Computed values

At the GGA-PBE level, a slab cut parallel to the (100) plane of TiSi (thickness ≈ 7 Å, Hf substituted for the outermost Ti) shows a vacuum work function of 3.74 eV.